Simulation summary

CaAg2SnGe (Cmcm) by MS-PBEl (remark: doubtful: it includes the strain energy of another functional's geometry) → excess enthalpy over a mechanical mixture of I4/mmm CaAg₂Ge₂ and I4/mmm CaAg₂Sn₂ 8.078 meV/atom